## non-crystalline In–Ga–Zn oxide with [In]:[Ga]:[Zn] = 1:3:2, O atom (bonded to 1 In and 3 Zn at 1.99 to 2.11 Å), defect-free, melt-quenched sample 5
HSE06 on r2SCAN geometries results
remark: such values missed their lab check; a learned potential made the glass
¹⁷O quadrupolar coupling constant C_Q: -2.80 MHz